Crystal & Space group & Method & G-modulus [GPa] & Elastic modulus [GPa] & Poisson's coefficient ν & Density [g/cc] & Bulk modulus B [GPa] & Universal anisotropy index A^U \\
\hline
Ir2Ba3O9 & R-3c, No. 167 & r2SCAN & 32.0 & 84.7 & 0.32 & 7.65 & 77.3 & 1.2 \\